| formula | space group | system | method | remark | result |
|---|---|---|---|---|---|
| theta-aluminum oxide | - | - | derived from r²SCAN and from AFQMC on cohesion (with the RPA's size correction) | - | AFQMC cohesive energy density 0.686 eV/Å³ |
| tetragonal MnNbN | P4/nmm, No. 129 | - | r2SCAN | - | B0 202 GPa |
| rhombohedral GaAlO₃ | R32, No. 155 | - | AFQMC on cohesion (against r²SCAN) | - | change in cohesive energy on going from DFT to auxiliary-field QMC 0.01 eV/atom |
| GaSi2 | Cmmm | - | r2SCAN | - | magnetization M 0.0 μB per atom |
| trigonal NaSr₃Nb₆W₃Te₃O₃₆ | P-3m1, No. 164 | - | r2SCAN | - | D_calc 5.43 g/cm3; ΔE vs. competing phases 121 meV per atom; cohesive energy 5.76 eV/atom; electronic density of states at the Fermi level N(EF) 0.03 per eV per atom |
| monoclinic CoRhZrTe₆ | Pm, No. 6 | non-spin-polarized | r²SCAN+rVV10 | - | D_calc 7.44 g/cm3; cohesive energy 4.06 eV/atom; electronic density of states at the Fermi level N(EF) 0.515 per eV per atom |
| Fe2Ni2Ir | Cmcm | - | r2SCAN | - | calculated energy gap 0.0 eV |
| monoclinic CuSnP | C2/m, No. 12 | - | r²SCAN+rVV10 | - | volume 21 Å³ per atom |
| monoclinic NiTeO₄ | P2₁/c, No. 14 | transition: Néel | r²SCAN+U fit to orders, Monte Carlo | - | antiferromagnetic ordering temperature T_N by total-energy mapping 48 K |
| orthorhombic ZnMn₂SiS₅ | Pmn2₁, No. 31 | - | r²SCAN+rVV10 | - | volume 20 Å³ per atom |
| cubic ZnBe₃Se₄ | P-43m, No. 215 | - | HSE06 | - | calculated direct gap Eg^dir 3.56 eV |
| (101)-oriented orthorhombic ScMo₂Co₃Ge₃ surface | Imm2, No. 44 | non-spin-polarized | r²SCAN+rVV10 | may be polar | surface energy σ 2.5 J/m2 |